Calculated properties

According to r²SCAN on HSE06 geometries, the O self-interstitial in bixbyite indium oxide (Ia-3) (charge -1, spin 1/2, about C1 symmetry, nucleus: In with 7 O at 2.14 to 2.38 Å, 2.38 Å from the atom with the most spin) (remark: this charge is never the stable one) has a quadrupole coupling eQVzz/h of ¹¹⁵In of 156 MHz and a net spin on the atom (in its Voronoi cell) of 0.001 electrons.
At the PBEsol on HSE06 geometries level, F on O's site next to Li on Zn's site in InGaZnO4 (P2/m) (Ga and Zn ordered in rows, charge +2, spin 1, on the O site with 3 In and 1 Zn at a mean 2.12 Å, about C1 symmetry, nucleus: In with 6 O at 2.14 to 2.23 Å, 4.56 Å from the atom with the most spin) shows a quadrupole coupling eQVzz/h of ¹¹⁵In of 154 MHz and a net spin on the atom (in its Voronoi cell) of 0.000 electrons.